Calculated properties

[DFT (r2SCAN)] amorphous In-Zn oxide (In:Zn = 2:1), O atom (bonded to 3 In and 1 Zn; 2.90 Å from the defect) at an O vacancy holding one H (charge -1; as H on metal; the missing O was bonded to 3 In and 1 Zn; nearest metals In at 1.9 Å, In at 2.1 Å, In at 2.6 Å, Zn at 2.7 Å and In at 2.9 Å) (remark: such values missed their lab check; a learned potential made the glass; it may ionize in a larger cell; metals trap two of the electrons, and in HSE06 such forms are almost never as stable as charge +1; the sign means little, as η is near 1): quadrupole coupling C_Q of ¹⁷O = 2.01 MHz, field-gradient asymmetry η = 0.94
[HISS] normal Si–Si bond in the vicinity of the Si₀.₅Ge₀.₅(001)/SiO₂ interface (Si₀.₅Ge₀.₅ at the in-plane lattice constant of Si), 1.6 Å into the Si0.5Ge0.5 from interface 1, total charge 0, reaction: Si-Si + NH3 → Si-NH2 + H-Si (remark: one path at one site in one model; the bonds that change differ from those named; an end point may not be fully relaxed; not checked against measurements): energy of the transition state relative to the neutral site alone and NH3 in the gas = 3.15 eV, energy of the final state relative to the neutral site alone and NH3 in the gas = 1.25 eV